First-principles data

crystal & space group & system & method & remark & result \\
\hline
rutile SnO2 & P4_2/mnm, tetragonal & calcium dopant on a tin site (Ca_Sn), charge +1, spin 3/2, about Cs symmetry, nucleus: Sn with 6 O at 1.98 to 2.13 Å, 2.13 Å from the atom with the most spin & HSE & the ground state is unsure & ∫(ρ↑ − ρ↓) dV over the atom's Voronoi cell -0.007 electrons; site-projected net spin of s character (PAW sphere) -0.003 electrons; local p-channel spin population (PAW-sphere projection) -0.007 electrons; d-projected spin magnetization within the atom's PAW sphere -0.003 electrons; f-projected spin magnetization within the atom's PAW sphere 0.001 electrons \\
rutile TiO2 & - & iridium dopant on a titanium site (Ir_Ti), charge +3, spin 1, about D2h symmetry, nucleus: Ti with 6 O at 1.91 to 2.09 Å, 3.65 Å from the atom with the most spin, mean of 4 alike & PBEsol on HSE06 geometries & the ground state is unsure & ∫(ρ↑ − ρ↓) dV over the atom's Voronoi cell 0.006 electrons \\
HfZrO4 & Pc & Sc on Hf's site next to Ti on Hf's site, polar orthorhombic phase, Hf and Zr in alternate (001) planes, charge 0, spin 1/2, about C1 symmetry, nucleus: Sc with 7 O at 2.10 to 2.32 Å, part of the defect, 2.16 Å from the atom with the most spin & DD-PBE0 on HSE06 geometries & a lower, rearranged state exists & ∫(ρ↑ − ρ↓) dV over the atom's Voronoi cell -0.009 electrons \\
HfO2 & Pca21 & interstitial O next to interstitial O, charge -1, spin 1/2, about C1 symmetry, nucleus: Hf with 7 O at 2.05 to 2.24 Å, 2.05 Å from the atom with the most spin & r²SCAN on HSE06 geometries & this charge is never the stable one; the electron may be partly the host's own & ∫(ρ↑ − ρ↓) dV over the atom's Voronoi cell -0.009 electrons \\
hafnon (HfSiO4) & - & silicon–silicon complex (Si_Hf–Si_Hf), charge +1, spin 1/2, about C1 symmetry, nucleus: Si with 4 O at 1.61 to 1.70 Å, 1.7 Å from the atom with the most spin & r²SCAN on HSE06 geometries & - & ∫(ρ↑ − ρ↓) dV over the atom's Voronoi cell -0.008 electrons \\
Si-I & - & gallium–nickel complex (Ga_Si–Ni_i), charge 0, spin 1/2, about Cs symmetry, nucleus: Si with 1 Ni at 2.31 Å and 4 Si at 2.35 to 2.46 Å, 2.31 Å from the atom with the most spin & DD-PBE0 on HSE06 geometries & - & ∫(ρ↑ − ρ↓) dV over the atom's Voronoi cell 0.063 electrons \\
β-Si3N4 & - & scandium dopant on a silicon site (Sc_Si), charge 0, spin 1/2, about Cs symmetry, nucleus: Si with 4 N at 1.73 to 1.75 Å, 3.33 Å from the atom with the most spin, mean of 4 alike & HSE & - & ∫(ρ↑ − ρ↓) dV over the atom's Voronoi cell 0.000 electrons; site-projected net spin of s character (PAW sphere) -0.001 electrons; local p-channel spin population (PAW-sphere projection) -0.001 electrons; d-projected spin magnetization within the atom's PAW sphere 0.001 electrons \\
low quartz (SiO2) & - & magnesium–lithium complex (Mg_Si–Li_i), charge 0, spin 1/2, about C1 symmetry, nucleus: Si with 4 O at 1.60 to 1.63 Å, 3.73 Å from the atom with the most spin & HSE & - & ∫(ρ↑ − ρ↓) dV over the atom's Voronoi cell 0.000 electrons; d-projected spin magnetization within the atom's PAW sphere 0.001 electrons \\